1. hydroxylated m-ZrO2(-111) with 2.3 terminal OH, 2.3 bridging OH and 2.3 H2O per nm², reaction O-H* + AlCl3 → O-AlCl2* + HCl (first ligand exchange), 1.33 nm² surface cell: r2SCAN+rVV10 (remark: not checked against measurements; other bonds change too) reaction energy (from the separated reactants to the separated products) -2.10 eV, reaction energy (from the separated reactants to the adsorbed products, before desorption) -2.77 eV, desorption energy of the gaseous product 0.67 eV
2. fragmentation SiFN(CH3)2(a) → N(CH3)2(a) + SiF(a) on (210)-oriented HfSi with silicon termination (axis convention b < c < a): rev-vdW-DF2 (remark: not checked against measurements) reaction energy (each species adsorbed separately) 0.81 eV
3. otherwise adsorbate-free Si(001)-2×1 at −1.5% in-plane strain, reaction SiH2Cl* → SiH2* + Cl* (decomposition of an adsorbed fragment; the group's Cl moves to a surface Si atom that is three or more bonds from its site, and its Si atom bonds to a surface Si atom that is two bonds from its site) at the two atoms of one dimer (Si-SiH2Cl and Si-Cl), surface cell area 2.29 nm²: rev-vdW-DF2//r2SCAN+rVV10 (remark: not checked against measurements; a state with two lone dangling bonds may have a lower, spin-polarized form; the reference surface relaxed to a lower form) reaction energy -0.25 eV
4. loss of one Cl atom from adsorbed Hf(NH3)Cl to the Hf/N-terminated HfN(100) surface, leaving Hf(NH3)* and Cl*: optB88-vdW//rev-vdW-DF2 (remark: this method puts whole depositions too far uphill) reaction energy (each species adsorbed separately) 0.58 eV
5. zinc-blende ZnS(110) with one H2S per top-layer Zn, one third dissociated into SH and H, etch step *Zn + *SH + HF(g) + HF(g) → *Zn-F + HF(g) + H2S(g) (HF turning SH into H2S, with a second HF as the proton's relay), surface unit cell of 1.22 nm²: RPBE//r2SCAN+rVV10 (remark: not checked against measurements; other bonds change too; the reference surface relaxed to a lower form) reaction energy (from the separated reactants to the separated products) 0.38 eV
6. the reaction CHC(O)CCHO* + O* → CC(O)CCHO* + OH* on Ir(100): rev-vdW-DF2 (remark: not checked against measurements) reaction energy (each species adsorbed separately) 0.28 eV
7. anatase TiO2(001) with a terminal hydroxyl coverage of 4.7 OH/nm², reaction O-Ti(NMe2)3* → O-TiH(NMe2)2* + MeN=CH2 (β-hydride elimination; following O-H* + Ti(NMe2)4 → O-Ti(NMe2)3* + HNMe2; the grafted Ti is bonded to one O of the surface), surface cell area 1.28 nm²: HSE06-D3(BJ)//r2SCAN+rVV10 (remark: not checked against measurements; the starting surface has a lower form) reaction energy (to the separated products) 2.64 eV, reaction energy (to the separated products, at the best site found) 2.30 eV, reaction energy (to the adsorbed products, before desorption) 1.80 eV, desorption energy of the gaseous product 0.84 eV
8. reaction CH3* → CH2* + H* on Al/Ir-terminated IrAl(110) with 7.8 CH3 per nm² preadsorbed, 1.02 nm² surface supercell: optB88-vdW//rev-vdW-DF2 (remark: not checked against measurements) reaction energy (each species adsorbed separately) -0.20 eV
9. clean (10-10) face of AlN, reaction GaCl3(g) → GaCl2* + Cl* (dissociative adsorption; GaCl2 goes to the N atom and Cl to the Al atom) at two top atoms that face each other across a trough (bare Al and bare N), surface cell area 1.23 nm²: HSE06-D3(BJ)//r2SCAN+rVV10 (remark: not checked against measurements; other bonds change too) reaction energy (from the separated reactants to the product) -4.07 eV
10. the reaction Ru(C6H6)(chd)* → Ru(C6H6)* + chd* on Ru(10-11), chd: 1,3-cyclohexadiene: RPBE//rev-vdW-DF2 (remark: this method puts whole depositions too far uphill; an adsorbate's ring lies on the surface, and has nearly left its metal) reaction energy (each species adsorbed separately) -1.51 eV
11. mono-Br-terminated Ge(100)-(2×1) (one Br bonded to each dimer atom), etch step (*Ge)2(*GeBr)GeBr + Br(g) → Ge-Br-Ge, with the radical bridging the two atoms whose bond has parted (Br• breaking the Ge-Ge dimer bond), surface unit cell of 1.28 nm²: HSE06-D3(BJ)//r2SCAN+rVV10 with a ωB97M-V cluster correction (remark: not checked against measurements; without the halogen atom's spin-orbit coupling) reaction energy (from the separated reactants to the product) -0.78 eV
12. the reaction Rh(MeCp)(chd)* + O* → Rh(cyclo[CH2CHCHCHCHCH])(MeCp)* + OH* on Rh(100), chd: 1,3-cyclohexadiene: optB88-vdW//rev-vdW-DF2 (remark: this method puts whole depositions too far uphill; an adsorbed state has a lower form, perhaps behind a barrier; a bond is so stretched that an adsorbate may be little more than its pieces) reaction energy (each species adsorbed separately) -3.02 eV
13. Ti(CH3)Cl3(a) → TiCl3(a) + CH3(a), Ti5Si3(0001), Si/Ti termination: RPBE//rev-vdW-DF2 (remark: this method puts whole depositions too far uphill; the program warned about an electronic state) reaction energy (each species adsorbed separately) -1.68 eV
14. the reaction TiCpCl3* + Si* → TiCpCl2* + SiCl* on Si-terminated TiSi(210) (axes b < c < a): r2SCAN+rVV10//rev-vdW-DF2 (remark: this method puts whole depositions too far uphill) reaction energy (each species adsorbed separately) -0.18 eV
15. the reaction CCCHC(C)O* → CHCC* + CCO* on Al/Cu-terminated η2-CuAl(001) (axes b < c < a): r2SCAN+rVV10//rev-vdW-DF2 (remark: not checked against measurements; the surface itself rearranges) reaction energy (each species adsorbed separately) 0.83 eV
16. the reaction WO2Cl2* → WO2Cl* + Cl* on Si-terminated tetragonal WSi2(112) precovered with 12.9 O per nm², 1.24 nm² cell: RPBE//rev-vdW-DF2 (remark: this method puts whole depositions too far uphill; the surface itself rearranges; an adsorbed state may be short-lived; it may split as it lands; the layer rearranges into a higher form than its reference, and a lower one may exist; may include a further rebuilding of the surface) reaction energy (each species adsorbed separately) -0.14 eV
17. OSG network (SiCOH) of composition Si22C22O33H66 with as many CH3 groups as silicon atoms, reaction Si-CH3 + CH3OH → Si-OCH3 + CH4 of one molecule with one Si-CH3 bond, for one 1.85 Å Si–C bond selected for low product energy, attacked Si coordinated by 3 O and 1 C, leaving C by 3 H and 1 Si, at 111°, 111° and 112° to the breaking bond: rev-vdW-DF2 on r2SCAN+rVV10 geometries (remark: the same calculation in r2SCAN+rVV10 missed its lab check on reaction energies; the glass is a bond-switching model) reaction energy (from the free gas and the empty glass, with the by-product removed to the gas, negative if favourable) -1.30 eV
18. cyclo[CCHCHCHCH]* → CHCHCHCHC* on Si-terminated Mo5Si3(110): optB88-vdW//rev-vdW-DF2 (remark: not checked against measurements) reaction energy (each species adsorbed separately) 0.02 eV
19. (000-1)-oriented 4H-SiC in which every outermost carbon atom carries one hydrogen atom, etch step F2(g) → F (on a further H) + F (on the site's neighbour Si), with the surface's C-Si and C-H parted, which frees HF (the first reaction of F2 near the C-Si back bond of (*Si)3CH), 0.98 nm² supercell: r2SCAN+rVV10 (remark: not checked against measurements; on the hexagonally stacked one of this polytype's two terraces; the path was followed in a higher electronic state) reaction energy (from the separated reactants to the product) -3.24 eV
20. a-ZnSnO3, reaction Sn-O + NH3 → Sn-NH2 + H-O of one molecule with one Sn-O bond, attack at the Sn of one SnO6 unit, on a typical 2.03 Å bond whose leaving O is linked to 1 Zn and 2 Sn at 106° and 128° to it: PBE0-D3(BJ) on r2SCAN+rVV10 geometries (remark: the same calculation in r2SCAN+rVV10 missed its lab check on reaction energies; a learned potential made the glass; other bonds change too; the search is unsure in glasses with a metal; the energy may include a settling of the glass) reaction energy (from the free gas and the empty glass, negative if favourable) 2.12 eV
21. clean Co(0001), reaction SiHMe3 → SiMe3* + H* (dissociative adsorption), surface cell area 0.84 nm²: r2SCAN+rVV10 (remark: not checked against measurements) reaction energy (from the separated reactants to the product) -1.55 eV, reaction energy (from the separated reactants to the product, at the best site found) -1.63 eV
22. adsorbed HCOOH splitting into adsorbed HCO and OH on Mo(110) predosed with 2.3 (EtCp) per nm², 1.75 nm² surface supercell: rev-vdW-DF2 (remark: not checked against measurements) reaction energy (each species adsorbed separately) -1.29 eV
23. reaction Al(acac)Cl* → Al(acac)* + Cl* on Al/Cu-terminated θ-CuAl2(101), acac: acetylacetonate: r2SCAN+rVV10//rev-vdW-DF2 (remark: this method puts whole depositions too far uphill) reaction energy (each species adsorbed separately) 0.52 eV
24. the reaction Al(CH3)3* → Al(CH3)2* + CH3* on Al/Co-terminated CoAl(110) precovered with 3.3 PF3 per nm², 0.91 nm² cell: RPBE//rev-vdW-DF2 (remark: this method puts whole depositions too far uphill; it may split as it lands; an adsorbed state may be short-lived) reaction energy (each species adsorbed separately) -1.24 eV